Simulation summary

HSE06@PBE run on MoSe₂ (molybdenum diselenide), two-dimensional structure finished: CBM depth below vacuum = 3.35 eV